Calculated properties

Fe₂Co₂PtNi(101̄0) (space group P3̄m1, trigonal), 7.0 Å thin film by r²SCAN (remark: doubtful: the cells may differ in a second way, such as a distortion that only some of them made, so their differences needn't come from the stated change) -> vacuum work function 4.59 eV
Y₂Rh₃Si (space group R3̄m, rhombohedral), neutral Si monovacancy, supercell size: 24 atoms by HISS -> near-Fermi-level density of states (DOS, window half-width ≈ 0.4 eV) 0.353 states/eV per atom
Ca2MgSbBi (space group Cmc21) by N12-SX -> computed minimum direct band gap 0.992 eV, mh* (harmonic average over directions) 0.179 mₑ
Cs₂K₂OsO₄(010) (space group C2/m, monoclinic), 12.8 Å thin film by HISS -> computed bandgap 2.03 eV
TiV5Sn2 (space group P-4m2), Hf substituting for Ti, 1 in 4 by HSE06 (remark: doubtful: the cells may differ in a second way, such as a distortion that only some of them made, so their differences needn't come from the stated change) -> energy of substitution 0.48 eV
Co₂Ag₂Cu₃ (space group Cm, monoclinic), Au substituting for Ag (next to 4 Ag, 5 Co and 3 Cu), 1 of 10 replaced by r²SCAN -> energy of substitution -0.45 eV
CsHgAlF6 (space group P312), neutral F vacancy, 27-atom cell by LDA (remark: doubtful) -> computed widest gap in the density of states around EF 1.813 eV
Hf₃SiC(110) (space group Cmcm, orthorhombic), 13.0 Å thin film by BEEF-vdW -> vacuum work function 3.79 eV
CuAlSTe (space group Cc, monoclinic), As substituting for Te, 1 of 10 replaced by r2SCAN+D4 -> energy of substitution 0.82 eV
Al₃InN₄ (space group Amm2, orthorhombic) by HSE06 -> computed bandgap 3.39 eV
double perovskite Sr₂AlTaO₆ (space group Fm3̄m, cubic), Cr substituting for Ta, 1 of 4 replaced by TM -> total spin moment per cell 1 Bohr magnetons, largest atomic spin magnetic moment 1.126 Bohr magnetons
Fe₂Co₃Ni₃B₄ (space group Amm2, orthorhombic) by r²SCAN -> net magnetization 0.79 μB/atom
ZnSnO3 (space group Pnc2), (010) surface, 15.6 Å film by mBEEF (remark: doubtful: it includes the strain energy of another functional's geometry) -> γ_surf 1.18 J/m2
Hf₄Ir₃Cu (space group I4/mmm, tetragonal) by r²SCAN -> lattice parameter a 4.641 angstrom, cell parameter along the c axis 12.94 angstrom
La₅CoAu₂(010) (space group Pbam, orthorhombic), 6.2 Å thin film by HSE06 -> near-Fermi-level density of states (DOS, window half-width ≈ 0.2 eV) 0.775 states/eV per atom
PdAgZn₂(110) (space group Fm3̄m, cubic), 8.7 Å thin film by HSE06 -> computed bandgap 0.00 eV
AgZnGa (space group P3m1), (11-20) surface, 8.8 Å film by r²SCAN -> γ_surf 0.74 J/m2
SnSe, Ga substituting for Sn in a sheet, 1 in 18 by N12-SX -> largest atomic spin magnetic moment 0.214 Bohr magnetons
BaRuIrAs₂(100) (space group I4̄m2, tetragonal), 6.1 Å thin film by HISS -> computed bandgap 0.00 eV
Zn₇S₃Te₂Se₂ (space group Imm2, orthorhombic) by r²SCAN -> conduction-band effective mass 0.15 mₑ
SnGe₈Si₃ (space group P1, triclinic) by r²SCAN -> lattice parameter a 4.023 angstrom, cell length b 6.973 angstrom, cell parameter along the c axis 10.62 angstrom
RuIr (space group I4₁/amd, tetragonal) by PBEsol -> near-Fermi-level density of states (DOS, window half-width ≈ 0.2 eV) 0.906 states/eV per atom, mean Fermi speed 6.585 10⁵ m/s
Li₂TlMnBr₆ (space group P1̄, triclinic) by PBEsol -> lowest optical phonon frequency at Γ (imaginary shown as negative) 31.94 cm^-1
Al₈AsSb₇ (space group P3m1, trigonal), Se substituting for Sb (site 2 of 7), 1 of 21 replaced by r²SCAN (remark: doubtful) -> energy of substitution -0.02 eV
Cd₄Au₄InSn₃ (space group P4̄3m, cubic) by PBEsol -> V/N 23.0 Å^3/atom
Ta₅Pt (space group C2/m, monoclinic) by MACE-MPA-0 (machine-learned potential) -> V/N 17.8 Å^3/atom
PtSbSe (space group P3m1, trigonal) by PBEsol (remark: without LO-TO splitting) -> highest optical phonon frequency at Γ 179 cm^-1
Sn₅Ge₅Si₂ (space group Pm, monoclinic), Bi substituting for Ge (next to 1 Ge and 3 Sn), 1 of 10 replaced by HSE06 (remark: doubtful: it includes the strain energy of another functional's geometry) -> energy of substitution 0.94 eV
NiMoF₆ (space group R3̄, rhombohedral), neutral Mo-on-Ni antisite, supercell size: 32 atoms by r2SCANh -> computed widest gap in the density of states around EF 0.970 eV, computed ε(lowest unoccupied) − ε(highest occupied) 0.000 eV, total spin moment per cell 0.000 Bohr magnetons, largest atomic spin magnetic moment 2.560 Bohr magnetons
Cs3KH4S2Se2 (space group P1) by r²SCAN -> mh* (harmonic average over directions) 1.141 mₑ, median optical transition energy 8.225 eV, formation energy referenced to the P1̄ phases of Cs₂H₂SSe and K₂H₂SSe 11.96 meV atom⁻¹
Rb₂HOCl(010) (space group P2₁/m, monoclinic), 4.4 Å thin film by HSE12s -> EA 1.18 eV
Ga₆P₅Sb (space group Cm, monoclinic), neutral P monovacancy (site 1 of 3), pure-element reservoirs, 36-atom supercell by LDA (remark: doubtful: it includes the strain energy of another functional's geometry) -> defect formation energy 2.80 eV